the silver indium gallium sulfide Ag2InGaS4 (I-4) (uniaxial [001] strain of -1.6%) was studied in GGA-PBE, where its a equals 5.883 angstrom, its c-axis length equals 10.89 angstrom, its crystallographic density Dx equals 4.656 g/cm³, its mean NN distance equals 2.403 angstrom, its minimum first-shell distance around Ga equals 2.316 angstrom and its maximum first-shell bond length around gallium equals 2.316 angstrom.
GeSi5 (Pmma) was studied in HSEsol, where its calculated band gap Eg equals 1.13 eV.